Simulation summary

With r2SCAN+rVV10 with HSE06 band edges, we obtain for the 2D heterostructure CdCl2/Bi2Te2S a conduction band discontinuity ΔEc (positive if higher in CdCl2) of 1.36 eV.
Calculations on the 2D heterostructure YOBr/MoSTe with r2SCAN+rVV10 with HSE06 band edges yield a conduction band discontinuity ΔEc (positive if higher in YOBr) of 1.07 eV.
With r2SCAN+rVV10 with HSE06 band edges, we obtain for the 2D heterostructure YOI/TiNBr a conduction band discontinuity ΔEc (positive if higher in YOI) of 2.97 eV.
Calculations on MoSSe on antimonene with r2SCAN+rVV10 with HSE06 band edges yield a conduction band discontinuity ΔEc (positive if higher in MoSSe) of -0.224 eV.